Within r2SCAN, Ni3In2S2 (space group R-3m, rhombohedral) is found to have an excess of the states just below the Fermi level over those just above of 9.2 % and a density of states on the side that has fewer of 0.39 per eV per atom.
Y4GeS3 (space group R-3m, rhombohedral) was studied in r2SCAN, where its excess of the states just below the Fermi level over those just above equals -22 % and its density of states on the side that has fewer equals 0.24 per eV per atom.
Within r2SCAN, TaGe (space group Pnma, orthorhombic) is found to have an excess of the states just below the Fermi level over those just above of -6.1 % and a density of states on the side that has fewer of 0.60 per eV per atom.